* AlB3Sb4 in #187: PBE+D3(BJ) formation energy from the elements 1.02 eV atom⁻¹
* BiScO3 in #99: DFT-PBE (remark: doubtful: it includes the strain energy of another functional's geometry) formation energy from the elements -2.17 eV atom⁻¹